r2SCAN meta-GGA predicts that the point defect Ni$_{Mg}$ in rock-salt magnesium monoxide has a local moment on the Ni atom (charge -1, in its PAW sphere) of 0.93 μB.